Calculated properties

## Al (Fm-3m, no. 225), pair of substitutional copper (replacing aluminum) and interstitial nitrogen atoms, 108-atom host supercell
r2SCAN results
distance between the copper and nitrogen atoms in the most energetically favorable arrangement found: 3.38 angstrom

## dissociation of adsorbed CHNH into CNH* and H* on Al-terminated RuAl(100)
r2SCAN+rVV10//rev-vdW-DF2 results
remark: not checked against measurements
surface reaction energy ΔE, each adsorbate in its own cell: 0.91 eV

## amorphous InGaZnO4 of low density (5.24 g/cm³), O atom (bonded to 1 In and 2 Zn at 1.90 to 1.99 Å), defect-free, quenched sample 4
LAK on r2SCAN geometries results
remark: such values missed their lab check; a learned potential made the glass
¹⁷O quadrupolar coupling constant C_Q: 4.59 MHz

## the gas-phase dissociative electron attachment e⁻ + ZrCpH3 → ZrCpH2⁻ + H
ωB97M-V//ωB97X-D3(BJ) results
remark: not checked against measurements
thermodynamic threshold energy at 0 K: 2.44 eV

## gas-phase dissociative electron attachment e⁻ + EtCpH → EtCp⁻ + H, parent molecule: 1-ethylcyclopentadiene
ωB97M-V//ωB97X-D3(BJ) results
remark: not checked against measurements
thermodynamic threshold energy at 0 K: 1.73 eV

## clean Mo(110) surface, trimethylgallium adsorbed on a full inhibitor layer of butanethiol (bound by BuSH → C4H9S* + ½ H2; 5.9 per nm²), 1.54 nm² supercell
transition-state theory on optB88-vdW//r2SCAN+rVV10 results
remark: not checked against measurements; with estimated vibrations
log10[k_des,mol (s⁻¹)] at 150 °C: 11.4
log10[k_des,mol (s⁻¹)] at 250 °C: 12.3
log10[k_des,mol (s⁻¹)] at 350 °C: 12.9

## hydroxylated m-ZrO2(-111) slab with 4.5 bridge-bonded OH per nm² of surface, surface Zr atom (bonded to 6 O, and to Cl of the adsorbate; 1.6 Å below the adsorbate-free surface's top heavy atom) beside reacted Cl2 (split into Cl (on Zr) and ClHO (with OH from the slab, on Zr)), adsorbate coverage of 0.75 per nm²
HSE06 ΔSCF on r2SCAN+rVV10 geometries results
remark: its lab check passed, but had no case like this; other products may be lower; less sure for a transition metal in a compound
zirconium 3d5/2 core-electron binding energy shift (ΔCEBE) from the same level in the substrate: -0.30 eV

## fourth intermediate in the aqueous cleavage of the Ge-O bond of Ge(OH)F2-OGe(OH)3 (a cluster model of GeO2) by HF, 3 further explicit waters, etchant at 1 mol/L, associative path; at this point: adduct
ωB97M-V/SMD//B3LYP-D4 results
Ge–O(leaving group) Wiberg bond index: 0.29
IAO charge on the central Ge atom: 1.81 e
IAO atomic charge on the departing O atom: -0.78 e

## N dangling bond (backed by two Si) near the interface of Si3N4 on Si(111), depth in a-Si3N4 = 3.1 Å, relative to interface 2
TASK results
remark: one site in one model; shallow levels aren't counted
single stable charge state over the full range of E_F in the Si gap: -1 e

## clean Ru(0001) surface, band of the antisymmetric deformation of CH3 bonded to three Ru (the higher in wavenumber of 2 such; one mode per cell) at the reacting site before the step Me* + H* → CH4 (earlier: CH4 dissociates at a bond to H), cell area 1.0 nm²
PBEsol results
remark: not checked against measurements
surface-normal component of the infrared intensity per cell: 0.0 km/mol

## densified amorphous SiO2, one NH3 molecule, at one cell's bottleneck, in a ring of 11 Si and 11 O atoms, centred 2.13 Å from the nearest atom of the undisturbed glass, closest contact H to O 1.93 Å, at the transition state
r2SCAN+rVV10 results
remark: the glass is a bond-switching model; a lower path may be missing
net AIM charge on the molecule: 0.03 e
internuclear distance of the longest bond in the molecule: 1.017 angstrom
max. atomic displ. (host atoms): 0.63 angstrom
E_strain (glass): 0.63 eV

## free-standing Hf0.5Zr0.5O2 slab (parent phase: monoclinic P21/c, orientation: (-101), cation layers: 8), Hf and Zr ordered on alternate planes, bare 1×2 slab
r2SCAN+rVV10 results
remark: not checked against measurements
longitudinal surface stress along the 5.21 Å edge of the surface cell (negative if compressive): -3.59 N/m
tension-positive surface stress at right angles to the cell's 5.21 Å side: 1.72 N/m
abs. shear surface stress (along the 5.21 Å cell axis): 0.00 N/m

## Si(100)-(2×1) with every dimer capped by one NH2 and one H, the NH2 groups aligned on one side of the row, surface Si atom (bonded to N and 2 Si, and to O of the adsorbate; 1.8 Å below the adsorbate-free surface's top heavy atom) beside reacted MoO2Cl2 (split into Cl2MoO (on N) and O (on Si)), adsorbate coverage of 0.85 per nm²
r2SCAN+rVV10 results
remark: other products may be lower
internuclear distance of the silicon-nitrogen bond: 1.78 angstrom
smallest bond length d(Si–Si): 2.32 angstrom
maximum bond distance r_max(Si–Si): 2.33 angstrom
Si(surface)-O(adsorbate) bond distance: 1.66 angstrom

## amorphous oxide of In and Zn in the atomic ratio 1:5, O atom (bonded to 1 In and 3 Zn; 2.96 Å from the defect) (the higher in coupling of 2 such) at an O vacancy holding one H (charge +1; as H on metal; the missing O was bonded to 4 Zn; nearest metals Zn at 1.9 Å, Zn at 2.0 Å, Zn at 2.0 Å, Zn at 2.8 Å and Zn at 3.1 Å)
r2SCAN results
remark: such values missed their lab check; a learned potential made the glass
¹⁷O quadrupolar coupling constant C_Q: 2.72 MHz
electric field gradient asymmetry parameter: 0.42

## amorphous oxide of In and Zn in the atomic ratio 1:3, H atom (of a hydroxyl; nearest O at 0.987 and 1.82 Å; its O has Zn at 1.98 Å (which has 4 O), In at 2.28 Å (5 O)) at interstitial H (charge +1; as a hydroxyl; nearest metals Zn at 2.3 Å, In at 2.7 Å, Zn at 2.7 Å, Zn at 2.8 Å and In at 2.8 Å)
LAK on r2SCAN geometries results
remark: such values missed their lab check, which had only other elements; a learned potential made the glass
²H quadrupole coupling constant C_Q: 0.232 MHz
electric field gradient asymmetry parameter: 0.02

## monoclinic HfO2 (P21/c, no. 14), interstitial Ti, charge -1, spin 1/2, about C1 symmetry, nucleus: O with 4 Hf at 2.12 to 2.24 Å, 4.53 Å from the atom with the most spin
DD-PBE0 on HSE06 geometries results
¹⁷O isotropic hyperfine coupling constant: -4.99 MHz
¹⁷O axial hyperfine parameter b with A∥ = a + 2b: -1.55 MHz
N↑ − N↓ in the atom's Voronoi cell: 0.012 electrons